Simulation summary

Calculations on the (0001) surface of ZnCl2 (R-3m) with r2SCAN+rVV10 yield an ionisation potential from a semi-local functional of 8.08 eV and a CBM depth below vacuum (semi-local functional) of 3.25 eV.
Calculations on a (001) slab of zirconium nitride chloride (P4/nmm) with r2SCAN+rVV10 yield an ionisation potential from a semi-local functional of 7.72 eV and a CBM depth below vacuum (semi-local functional) of 5.64 eV.
Calculations on the (112) surface of Zn2GeS4 (I-4) with r2SCAN+rVV10 yield an ionisation potential from a semi-local functional of 7.04 eV and a CBM depth below vacuum (semi-local functional) of 4.61 eV.
With r2SCAN+rVV10, we obtain for a (010) slab of monoclinic copper germanium sulfide (Cc) an ionisation potential from a semi-local functional of 5.21 eV and a CBM depth below vacuum (semi-local functional) of 4.52 eV.